DFT results

Within r2SCAN+rVV10, SrSeO3 (space group P21/c) is found to have an E_f of -2.0 eV per atom. As measured, SrSeO3 (phase not stated) has a formation enthalpy of -1051.8 kJ/mol (298.15 K, reaction calorimetry).

DyFeB4 (space group Pbam) was studied in DFT-r2SCAN, where its net moment of the non-4f electrons equals 0.00 μB per formula unit.